DFT results

NbV3O10 in P1, triclinic
functional: DFT-LDA
remark: doubtful: it includes the strain energy of another functional's geometry
formation energy: -2.60 eV per atom

Ni2AgAl3 in P4/mmm, tetragonal
functional: r2SCAN meta-GGA
density of states within about 0.2 eV of the Fermi energy: 0.306 states/eV per atom
orientationally averaged unscreened plasma frequency: 7.039 eV
in-plane Drude plasma frequency: 7.053 eV
Drude plasma energy ħω_p along the c axis: 7.011 eV
direction-averaged ρλ: 9.146 10⁻¹⁶ Ω m²
in-plane ρλ product: 8.879 10⁻¹⁶ Ω m²

WVSiGe3 in Amm2
functional: DFT-LDA
density of states within about 0.2 eV of the Fermi energy: 0.367 states/eV per atom

ordered Ga0.5Al0.5Te0.5S0.5 in P3m1, trigonal
functional: r²SCAN+D3(BJ)
volume per atom: 25.9 Å³ per atom

CsCl-type barium monotelluride
functional: GGA-PBEsol
remark: doubtful
static dielectric constant ε0: 29.0

Sr2MgO2ClBr in I4mm
functional: PBEsol+D3
remark: doubtful
me*: 0.63 m_0

PdNiAuIn in Pmmm, orthorhombic, (001)-plane biaxial strain: -3%, cell clamped out of plane
functional: OFR2
density of states within about 0.2 eV of the Fermi energy: 0.263 states/eV per atom
strain-induced change in total energy: 35.70 meV per atom
average in-plane normal stress (+ tensile, − compressive): -13.41 GPa

TlAlPAs in R3m, rhombohedral
functional: N12-SX
computed VBM–CBM gap: 0.98 eV